Calculated properties

## (111)-oriented polar orthorhombic Hf₀.₅Zr₀.₅O₂ (space group Pca2_1) between short-circuited (0001)-oriented ruthenium electrodes, 6 cation planes thick, ordered alloy, hcp Ru strained to fit the film, abrupt single-domain model, polarization counted from cubic fluorite, polarized from bottom to top, with one added O atom in the top electrode, one per 45 Å², neutral cell, planes counted from the interface that the polarization points away from
r2SCAN+rVV10 results
remark: not checked against measurements
cation ⟨q_Bader⟩ in cation layer 1: 2.57 e
cation ⟨q_Bader⟩ in cation layer 2: 2.67 e
cation ⟨q_Bader⟩ in cation layer 3: 2.67 e
cation ⟨q_Bader⟩ in cation layer 4: 2.67 e
cation ⟨q_Bader⟩ in cation layer 5: 2.67 e
cation ⟨q_Bader⟩ in cation layer 6: 2.53 e

## (001)-oriented polar orthorhombic Hf₀.₅Zr₀.₅O₂ (space group Pca2_1) between short-circuited (110)-oriented molybdenum electrodes, 8 cation planes thick, ordered alloy, bcc Mo strained to fit the film, abrupt single-domain model, polarization counted from cubic fluorite, with 1/2 F added for each outermost cation at its top interface, polarized away from the top interface, planes counted from the interface that the polarization points away from
r2SCAN+rVV10 results
remark: not checked against measurements
cation ⟨q_Bader⟩ in cation layer 1: 2.59 e
cation ⟨q_Bader⟩ in cation layer 2: 2.67 e
cation ⟨q_Bader⟩ in cation layer 3: 2.67 e
cation ⟨q_Bader⟩ in cation layer 4: 2.67 e
cation ⟨q_Bader⟩ in cation layer 5: 2.67 e
cation ⟨q_Bader⟩ in cation layer 6: 2.67 e